Simulation summary

formula; symmetry; functional; total magnetic moment per atom [μB/atom]
SrLa2IrO6; P21/c; DFT-r2SCAN; 0.00
Cr3Rh; Pm-3n; DFT-r2SCAN; 0.00
Ca2Gd2NiMnO8; Cm; r²SCAN+U; 0.36
tetragonal Ga₃IrNi₄Y₂; P4̄m2; DFT-r2SCAN; 0.02